Simulation summary

r²SCAN with spin–orbit coupling predicts that NaAu3HfTe4 [P-43m] has a VB split-off energy of 0.17 eV, a valence-band spin splitting of 0.00 meV and a conduction-band spin splitting of 0.00 meV.

r²SCAN with spin–orbit coupling predicts that CaLaAsSe [R3m] has a VB split-off energy of 0.28 eV, a valence-band spin splitting of 0.00 meV, a conduction-band spin splitting of 0.00 meV and a coefficient α of the linear-in-k spin splitting in the conduction band of 0.14 eV Å.

r²SCAN with spin–orbit coupling gives Ba8As5Cl [I-4] a VB split-off energy of 0.23 eV, a valence-band spin splitting of 43 meV, an α (VB spin splitting) of 0.29 eV Å and a conduction-band spin splitting of 0.00 meV.

r²SCAN with spin–orbit coupling gives KSc5S8 [C2/m] a VB split-off energy of 0.087 eV, a valence-band spin splitting of 0.00 meV, an α (VB spin splitting) of 0.00 eV Å, a conduction-band spin splitting of 0.00 meV and a coefficient α of the linear-in-k spin splitting in the conduction band of 0.00 eV Å.

r²SCAN with spin–orbit coupling predicts that Y2S3 [Ia-3] has a VB split-off energy of 0.070 eV, a valence-band spin splitting of 0.00 meV, an α (VB spin splitting) of 0.00 eV Å, a conduction-band spin splitting of 0.00 meV and a coefficient α of the linear-in-k spin splitting in the conduction band of 0.00 eV Å.

r²SCAN with spin–orbit coupling predicts that LiSrAs [Pnma] has a VB split-off energy of 0.27 eV, a valence-band spin splitting of 0.00 meV, an α (VB spin splitting) of 0.00 eV Å, a conduction-band spin splitting of 0.00 meV and a coefficient α of the linear-in-k spin splitting in the conduction band of 0.00 eV Å.

r²SCAN with spin–orbit coupling gives Ag2BeSiTe4 [I-4] a VB split-off energy of 0.68 eV, a valence-band spin splitting of 41 meV, an α (VB spin splitting) of 0.63 eV Å, a conduction-band spin splitting of 4 meV and a coefficient α of the linear-in-k spin splitting in the conduction band of 0.25 eV Å.

r²SCAN with spin–orbit coupling gives Li8N2Te [I41md] a VB split-off energy of 0.16 eV, a valence-band spin splitting of 4 meV, an α (VB spin splitting) of 0.12 eV Å and a conduction-band spin splitting of 0.00 meV.